Simulation summary

## Rb2RhF6 in P-3m1
HSE12 results
calculated gap between filled and empty levels: 2.933 eV
largest spin moment on one atom: 0.826 μB

## Fe2HfGe in Fm-3m
PBEsol results
calculated gap between filled and empty levels: 0.061 eV

## ZnCdMg6O8 in C2/m, nitrogen substitutional on oxygen (site 3 of 4), 6.25% N-doped
DSH results
calculated gap between filled and empty levels: 2.873 eV
net spin moment of the cell: 1 μB
largest spin moment on one atom: 0.695 μB

## FeMnSi in P3m1
PBEsol results
remark: not the ground state; doubtful: the moment doesn't fit the electron count, so bands are partly filled on this k-mesh
calculated gap between filled and empty levels: 0.000 eV

## Ga6InAsSb6 in Cm, neutral gallium vacancy defect (site 2 of 6), periodic cell with 42 atoms
SCAN+rVV10 results
calculated gap between filled and empty levels: 0.000 eV

## LaGe2NbO8 in I-4, neutral germanium vacancy defect (site 2 of 2), periodic cell with 60 atoms
HSE12 results
calculated gap between filled and empty levels: 2.784 eV
net spin moment of the cell: 4 μB
largest spin moment on one atom: 0.565 μB

## SrRuP2O8 in C2/m, Ge substituting for P, 1 in 6
HSE06 results
calculated gap between filled and empty levels: 0.346 eV
net spin moment of the cell: 7 μB
largest spin moment on one atom: 1.507 μB

## AlCoMn2 in F-43m, zinc substitutional on aluminum, 25% Zn-doped
HSE06 results
remark: doubtful: the moment doesn't fit the electron count, so bands are partly filled on this k-mesh
calculated gap between filled and empty levels: 0.000 eV
net spin moment of the cell: 33.37 μB
largest spin moment on one atom: 3.781 μB

## Nb5TaAsP5 in P1
vdW-DF3-opt2 results
calculated gap between filled and empty levels: 0.000 eV

## ordered Cd0.5Zn0.5Te in P3m1, vanadium substitutional on zinc, 1 in every 9 substituted
HSE06 results
calculated gap between filled and empty levels: 1.118 eV
net spin moment of the cell: 3 μB
largest spin moment on one atom: 2.638 μB

## BiTlNa2I6 in R3, neutral iodine vacancy defect (site 2 of 2), periodic cell with 30 atoms
PBEsol results
calculated gap between filled and empty levels: 0.513 eV

## Ga4As3Bi in C2
r2SCAN+D4 results
calculated gap between filled and empty levels: 0.000 eV

## Ga2In4PAs5 in Pm, germanium substitutional on gallium (site 1 of 2), 25% Ge-doped
rSCAN results
calculated gap between filled and empty levels: 0.000 eV

## HgCdRbCsSb2 in P3m1
HSE06 results
calculated gap between filled and empty levels: 0.160 eV

## CdIn4Sb4S in Cm, Te substituting for Sb (site 4 of 4), 1 in 12
r2SCAN results
calculated gap between filled and empty levels: 0.000 eV

## Ga3AsSb2 in Pmm2, neutral gallium vacancy defect (site 3 of 4), periodic cell with 24 atoms
r2SCAN+rVV10 results
calculated gap between filled and empty levels: 0.000 eV

## Bi3Te2Se in P-3m1, neutral tellurium vacancy defect (site 2 of 2), periodic cell with 36 atoms
HSE06 results
calculated gap between filled and empty levels: 0.121 eV

## ScAuO3 in Cmmm, neutral Li interstitial, 30-atom cell
LDA results
calculated gap between filled and empty levels: 0.191 eV

## BiAuLa in P63/mmc, neutral gold vacancy defect, periodic cell with 36 atoms
HSE06 results
calculated gap between filled and empty levels: 0.000 eV

## Ag2SnTiS4 in Pmn21, Li substituting for Sn, 1 in 4
HSE06 results
calculated gap between filled and empty levels: 0.000 eV

## Sn2Cd2AsSb3 in C2, neutral arsenic antisite on the tin site, periodic cell with 32 atoms
HSE06 results
calculated gap between filled and empty levels: 0.000 eV

## Ga8Te4SeS3 in Pm, bismuth substitutional on tellurium (site 4 of 4), 1 in every 8 substituted
rVV10 results
calculated gap between filled and empty levels: 0.000 eV

## Sc2S2BrI in Pmm2, tellurium substitutional on bromine, 1 in every 4 substituted
B1WC results
calculated gap between filled and empty levels: 1.253 eV
net spin moment of the cell: 1 μB
largest spin moment on one atom: 0.542 μB

## SnSi2As4 in P-42m, Bi substituting for Sn, 1 in 4
HSE06 results
calculated gap between filled and empty levels: 0.000 eV